Compound  System  Theory  Remark  Result
amorphous indium gallium zinc oxide with an atomic ratio of In:Ga:Zn = 1:2:1  Ga atom (with a share of the trapped electrons; neighbours O at 1.84, 1.91 and 1.97 Å; nearest metal In at 2.55 Å; 2.6 Å from the defect) at an O vacancy holding one H (charge -1; as H on metal; the missing O was bonded to 1 In, 1 Ga and 1 Zn; nearest metals In at 2.0 Å, Zn at 2.1 Å, Ga at 2.6 Å, Ga at 3.2 Å and Zn at 3.5 Å)  HSE06 on r²SCAN geometries  such values missed their lab check; a learned potential made the glass; metals trap two of the electrons, and in HSE06 such forms are almost never as stable as charge +1; includes a lasting rearrangement of the glass  ⁷¹Ga C_Q 27.8 MHz; asymmetry parameter η of the electric field gradient tensor 0.20
amorphous indium gallium zinc oxide with an atomic ratio of In:Ga:Zn = 4:2:3  Ga atom (bonded to 4 O at 1.80 to 1.86 Å), non-defective cell, melt-quench realization 5  r²SCAN with semicore states  such values missed their lab check; a learned potential made the glass  ⁷¹Ga C_Q 11.0 MHz
amorphous indium gallium zinc oxide with an atomic ratio of In:Ga:Zn = 2:1:1  Ga atom (bonded to 5 O; 3.97 Å from the defect) at an O vacancy (charge 0; the missing O was bonded to 3 In and 1 Zn; nearest metals In at 1.8 Å, In at 2.0 Å, Zn at 2.1 Å, In at 2.6 Å and Ga at 3.3 Å)  DFT (r2SCAN)  such values missed their lab check; a learned potential made the glass  ⁷¹Ga C_Q -13.9 MHz; asymmetry parameter η of the electric field gradient tensor 0.27
amorphous indium gallium zinc oxide with an atomic ratio of In:Ga:Zn = 1:3:6  Ga atom (bonded to 4 O; 3.59 Å from the defect) at an O vacancy holding one H (charge +1; as H on metal; the missing O was bonded to 1 Ga and 3 Zn; nearest metals Zn at 1.7 Å, Zn at 1.9 Å, Zn at 2.2 Å, Ga at 2.9 Å and Zn at 2.9 Å)  HSE06 on r²SCAN geometries  such values missed their lab check; a learned potential made the glass  ⁷¹Ga C_Q 12.1 MHz
a-InGaZnO4 (cooling rate 270 K/ps)  Ga atom (bonded to 4 O at 1.81 to 1.86 Å), non-defective cell, melt-quench realization 7  r²SCAN with semicore states  such values missed their lab check; a learned potential made the glass  ⁷¹Ga C_Q 13.3 MHz
amorphous In-Ga-Zn oxide (In:Ga:Zn = 1:1:2)  Ga atom (bonded to 4 O at 1.79 to 1.89 Å), defect-free, quenched sample 2  r²SCAN with semicore states  such values missed their lab check; a learned potential made the glass; the sign means little, as η is near 1  ⁷¹Ga C_Q 18.2 MHz
amorphous In-Ga oxide (In:Ga = 2:1)  Ga atom (bonded to 5 O at 1.88 to 2.22 Å), defect-free, quenched sample 1  HSE06 on r²SCAN geometries  such values missed their lab check; a learned potential made the glass  ⁷¹Ga C_Q -23.3 MHz
amorphous In-Ga-Zn oxide (In:Ga:Zn = 1:3:2)  Ga atom (bonded to 4 O; 3.56 Å from the defect) at an O vacancy (charge 0; the missing O was bonded to 1 In, 1 Ga and 1 Zn; nearest metals Zn at 1.7 Å, In at 2.0 Å, Ga at 2.6 Å, Zn at 3.2 Å and Ga at 3.6 Å)  HSE06 on r²SCAN geometries  such values missed their lab check; a learned potential made the glass  ⁷¹Ga C_Q 15.9 MHz
amorphous In-Ga-Zn oxide (In:Ga:Zn = 3:2:1)  Ga atom (bonded to 4 O; 2.98 Å from the defect) at interstitial H (charge -1; as a hydroxyl; nearest metals Zn at 2.5 Å, Ga at 2.5 Å, In at 2.7 Å, In at 2.8 Å and Ga at 3.0 Å)  DFT (r2SCAN)  such values missed their lab check; a learned potential made the glass; metals trap two of the electrons, and in HSE06 such forms are almost never as stable as charge +1  ⁷¹Ga C_Q -14.6 MHz; asymmetry parameter η of the electric field gradient tensor 0.52
amorphous In-Ga-Zn oxide (In:Ga:Zn = 10:1:1)  Ga atom (bonded to 4 O; 3.60 Å from the defect) at an O vacancy holding two H (charge 0; as two H on metals; the missing O was bonded to 2 In, 1 Ga and 1 Zn; nearest metals Ga at 2.2 Å, Zn at 2.2 Å, In at 2.2 Å, In at 2.3 Å and In at 3.6 Å)  DFT (r2SCAN)  such values missed their lab check; a learned potential made the glass  ⁷¹Ga C_Q -15.0 MHz; asymmetry parameter η of the electric field gradient tensor 0.81
Ga2O3 in the amorphous state  Ga atom (with a share of the trapped electrons; neighbours O at 1.91, 1.95 and 2.01 Å; nearest metal Ga at 2.45 Å; 1.63 Å from the defect) at an O vacancy holding one H (charge -1; as H on metal; the missing O was bonded to 3 Ga; nearest metals Ga at 1.1 Å, Ga at 1.6 Å, Ga at 2.5 Å, Ga at 3.1 Å and Ga at 3.4 Å)  LAK on r²SCAN geometries  such values missed their lab check; a learned potential made the glass; metals trap two of the electrons, and in HSE06 such forms are almost never as stable as charge +1  ⁷¹Ga C_Q -28.2 MHz; asymmetry parameter η of the electric field gradient tensor 0.42
In-Ga-O in the amorphous phase (In:Ga at. ratio 1:5)  Ga atom (bonded to 4 O; to 5 O without the defect; 2.22 Å from the defect) at an O vacancy holding one H (charge +1; as H on metal; the missing O was bonded to 3 Ga; nearest metals Ga at 2.0 Å, Ga at 2.2 Å, Ga at 2.7 Å, Ga at 3.0 Å and Ga at 3.3 Å)  LAK on r²SCAN geometries  such values missed their lab check; a learned potential made the glass; includes a lasting rearrangement of the glass  ⁷¹Ga C_Q -25.2 MHz
Ga-Zn-O in the amorphous phase (Ga:Zn at. ratio 5:1)  Ga atom (bonded to 4 O; 3.14 Å from the defect) at interstitial H (charge -1; as H on metal; nearest metals Ga at 1.6 Å, Ga at 2.1 Å, Ga at 3.0 Å, Ga at 3.1 Å and Zn at 3.3 Å)  HSE06 on r²SCAN geometries  such values missed their lab check; a learned potential made the glass; usually not the lowest form at this charge; includes a lasting rearrangement of the glass; the sign means little, as η is near 1  ⁷¹Ga C_Q -19.7 MHz
amorphous In-Ga-Zn oxide (In:Ga:Zn = 1:4:1)  Ga atom (bonded to 5 O at 1.88 to 2.06 Å), defect-free, quenched sample 1  LAK on r²SCAN geometries  such values missed their lab check; a learned potential made the glass  ⁷¹Ga C_Q 26.5 MHz
amorphous indium gallium zinc oxide with an atomic ratio of In:Ga:Zn = 2:2:1  Ga atom (bonded to 4 O; 3.35 Å from the defect) at interstitial H (charge -1; as H on metal; nearest metals In at 1.7 Å, Ga at 2.5 Å, Ga at 2.6 Å, Zn at 3.2 Å and Ga at 3.3 Å)  DFT (r2SCAN)  such values missed their lab check; a learned potential made the glass; usually not the lowest form at this charge; includes a lasting rearrangement of the glass  ⁷¹Ga C_Q -14.6 MHz; asymmetry parameter η of the electric field gradient tensor 0.55
Ga-Zn-O in the amorphous phase (Ga:Zn at. ratio 2:1)  Ga atom (bonded to 4 O; 2.98 Å from the defect) at interstitial H (charge +1; as a hydroxyl; nearest metals Ga at 2.4 Å, Zn at 2.5 Å, Ga at 2.7 Å, Ga at 2.8 Å and Zn at 2.8 Å)  HSE06 on r²SCAN geometries  such values missed their lab check; a learned potential made the glass  ⁷¹Ga C_Q 13.5 MHz